Simulation summary

Compound; Symmetry; Method; Logarithmic moment ω_log of the Eliashberg spectral function at the r2SCAN level [meV]; Electron–phonon coupling constant times mean square phonon energy in r2SCAN [meV²]
Ni20Sc3P6; No. 225; r²SCAN; 15.9; 145